Simulation summary

When unstrained S1 Zn1 (phase not stated) is measured, the band gap is 3.6 eV (300 K). Calculations on S1 Zn1 (P3m1) ((10-10)-plane biaxial strain: +2%) with HSE06 hybrid DFT yield a theoretical electronic band gap of 3.2 eV.
Calculations on K2 Li1 S6 Yb3 (C2/m) with HSE12 (remark: doubtful: a missing or small moment may come from starting with too little spin, or none) yield a theoretical electronic band gap of 0.0 eV.
With HSE06+D3(BJ), we obtain for HfW2S8 (P-3m1) a theoretical electronic band gap of 1.4 eV.
With GW (G₀W₀@HSE06), we obtain for Cr1 F6 Sb1 (R-3) a theoretical electronic band gap of 6.0 eV.
With HSE06 hybrid DFT, we obtain for wolframite-type ScTaO4 (P2/c) (-2.4% [010] uniaxial strain) a theoretical electronic band gap of 5.7 eV.
With HISS+SOC, we obtain for Ag3 La4 Pd1 (Pmm2) ((001)-plane biaxial strain: +1.5%) a theoretical electronic band gap of 0.0 eV.
Calculations on 1T-HfTe2 (P-3m1) with HSE06+D3(BJ) yield a theoretical electronic band gap of 0.0 eV.
Calculations on Fe4 Ga2 Ni1 (R-3m) ((0001)-plane biaxial strain: +1.5%) with PBEsol+SOC yield a theoretical electronic band gap of 0.0 eV.
Calculations on Mg2 Pt3 Sc2 (R-3m) ((0001)-plane biaxial strain: +1.5%) with TPSS yield a theoretical electronic band gap of 0.0 eV.
With GW (G₀W₀@PBEsol), we obtain for Pt2 S3 Se3 Sn1 (P3m1) ((0001)-plane biaxial strain: -2.4%) a theoretical electronic band gap of 1.1 eV.
With HSE06+D3(BJ), we obtain for C10H12N2 (Cc) a theoretical electronic band gap of 3.9 eV.
With HSE06 hybrid DFT, we obtain for CsRb2CdF5 (Immm) (-2.25% biaxial strain in the (100) plane, other dimensions held) a theoretical electronic band gap of 6.4 eV.
With r2SCAN meta-GGA, we obtain for Bi1 Ga1 Te3 (R3m) a theoretical electronic band gap of 0.0 eV.
With DFT (PBEsol), we obtain for Sr3In2Cu2O5Se2 (I4/mmm) a theoretical electronic band gap of 0.2 eV.
Calculations on Au5 Ca1 Si2 (Immm) (+1% strain along the [010] axis, no transverse cell relaxation) with HSE12s+SOC yield a theoretical electronic band gap of 0.0 eV.
Calculations on KAuCdS2 (P2/c) (+1% uniaxial strain along [100], other dimensions held) with HSE06 hybrid DFT yield a theoretical electronic band gap of 3.0 eV.
With HSE06 hybrid DFT, we obtain for K2 Mg1 S4 Sn1 (P-42m) (in the unit cell of MgAg2SnS4) a theoretical electronic band gap of 2.9 eV.
With r2SCAN meta-GGA, we obtain for Lu4P3Bi (Pm-3m) a theoretical electronic band gap of 0.0 eV.
With r2SCAN meta-GGA, we obtain for Bi1 Br1 Ca1 Se2 (C2/m) a theoretical electronic band gap of 1.9 eV.
With r2SCAN meta-GGA, we obtain for Pb6 S2 Se1 Te3 (Pmmm) ((001)-plane biaxial strain: -0.75%) a theoretical electronic band gap of 0.2 eV.
Calculations on O11 Sr4 Zr4 (Amm2) with HSE06 hybrid DFT yield a theoretical electronic band gap of 1.0 eV.
With AM05, we obtain for Li1 Rh1 Sb1 Y1 (F-43m) a theoretical electronic band gap of 0.8 eV.
In the lab, unstrained Al1 Cu1 Te2 (I-42d) shows a band gap of 2.06 eV. Calculations on Al1 Cu1 Te2 (I-42d) (+1.6% [100] uniaxial strain) with HSE12s yield a theoretical electronic band gap of 2.3 eV.
With DSH, we obtain for CO2 (P42/mnm) (at 8 GPa) a theoretical electronic band gap of 11.3 eV.